At the HSE06 hybrid DFT level, the (10-11) surface of Pt2CuIn4 (R-3m) (11.0 Å film) (remark: doubtful: it includes the strain energy of another functional's geometry) shows a surface energy per unit area of 0.8 J m⁻².
At the DFT-LDA level, the monoclinic Y6GaTe5 (010) surface (C2/m, No. 12) (t_film = 19.2 Å) (remark: doubtful: it includes the strain energy of another functional's geometry) shows a surface energy per unit area of 0.8 J m⁻².
According to HSE06 hybrid DFT, the hexagonal La3Co3Sb (0001) surface (P63/m, No. 176) (t_film = 10.6 Å) (remark: doubtful: it includes the strain energy of another functional's geometry) has a surface energy per unit area of 1.2 J m⁻².
At the PET-MAD-S 1.6 (machine-learned potential) level, the (10-10) surface of YPo (Fm-3m) (7.6 Å film) shows a surface energy per unit area of 0.6 J m⁻².
At the SevenNet-l3i5 (machine-learned potential) level, the orthorhombic Nb6Mo5Mn (001) surface (Immm, No. 71) (t_film = 6.7 Å) shows a surface energy per unit area of 2.1 J m⁻².
At the r2SCAN meta-GGA level, the (100) surface of Nb2W2Mo3 (C2/m) (14.9 Å film) shows a surface energy per unit area of 3.3 J m⁻².
At the HISS level, the (010) surface of Ag2Cu7Al3 (Imm2) (5.5 Å film) (remark: doubtful: it includes the strain energy of another functional's geometry) shows a surface energy per unit area of 1.6 J m⁻².
According to PET-OMAD-S (machine-learned potential), the tetragonal PtAg8 (001) surface (I4/mmm, No. 139) (t_film = 8.0 Å) has a surface energy per unit area of 1.2 J m⁻².
At the HSE06 hybrid DFT level, the (110) surface of RhNi4Al5 (P4/mmm) (4.1 Å film) (remark: doubtful: it includes the strain energy of another functional's geometry) shows a surface energy per unit area of 1.9 J m⁻².
According to r2SCAN+D3(BJ), the (010) surface of SrYAgSTe2 (Cmcm) (14.3 Å film) (remark: doubtful: it includes the strain energy of another functional's geometry) has a surface energy per unit area of 0.7 J m⁻².
According to DFT-LDA, the MnP-type IrSi (110) surface (t_film = 7.0 Å) (remark: doubtful: it includes the strain energy of another functional's geometry) has a surface energy per unit area of 2.6 J m⁻².
According to r2SCAN meta-GGA, the rhombohedral Mg4Ag3Sn (11-20) surface (R-3m, No. 166) (t_film = 11.8 Å) has a surface energy per unit area of 0.7 J m⁻².
According to MACE-MPA-0 (machine-learned potential), the hexagonal Sc3RuGa2Al3 (10-10) surface (P-62m, No. 189) (t_film = 22.9 Å) has a surface energy per unit area of 1.4 J m⁻².
According to PET-OMAD-S (machine-learned potential), the monoclinic ZrTiTe3 (100) surface (P21/m, No. 11) (t_film = 13.5 Å) has a surface energy per unit area of 0.7 J m⁻².
According to DFT-LDA, the monoclinic MgGa5 (110) surface (C2/m, No. 12) (t_film = 7.3 Å) (remark: doubtful: it includes the strain energy of another functional's geometry) has a surface energy per unit area of 0.5 J m⁻².
At the mBEEF level, the (101) surface of BaMg2Bi2 (I4/mmm) (13.2 Å film) (remark: doubtful: it includes the strain energy of another functional's geometry) shows a surface energy per unit area of 0.5 J m⁻².